compound	space group	case	method	remark	result	experiment
Sb$_2$TeSe$_2$	R3m	-	r2SCAN+rVV10	-	shear modulus μ 21 GPa; Young's modulus 52 GPa	-
rutile titania	P4$_2$/mnm	gap: own, wavelength: 633, pitch: 285, height: 316	Meep, on r2SCAN	-	flat-lens zone efficiency η under 633 nm illumination 79.9 %	-
SrCo$_2$(PO$_4$)$_2$	P-3	-	PBEsol+DMFT at 600 K with no U on the anions	-	optical absorption edge of the insulator at α = 5 μm⁻¹ from dynamical mean-field theory 5.2 eV; optical absorption coefficient α at λ = 633 nm (DMFT) 0.0 per μm; DMFT reflectance at 633 nm 6 %; paramagnetic-phase gap from DMFT optics 4.0 eV; DMFT-calculated solar absorptivity of the insulator at a film thickness of 200 nm 0.00 %	-
cesium tetrachloroaurate(III)	C2/c	-	rev-vdW-DF2	-	crystal density 4.17 g/cm³; energy relative to the most stable decomposition products -47 meV/atom	density 4.118 g/cm³ (monoclinic)
La$_2$O(CN$_2$)$_2$	C2/c	(100)-oriented surface	DFT (r2SCAN)	-	ionization energy 6.46 eV	-
CaMnSnO$_4$	Imma	-	r2SCAN+U	-	V/N 13.5 Å^3/atom	-
vaterite-type erbium orthoborate	C2/c	-	r2SCANh	4f moments left out	magnetic moment per atom 0.00 μ_B/atom	-
Mg$_3$Al$_2$Si$_3$O$_{12}$	Ia-3d	-	DFT (r2SCAN)	-	shear modulus μ 94 GPa; Young's modulus 239 GPa	shear modulus 89.6 GPa (pyrope)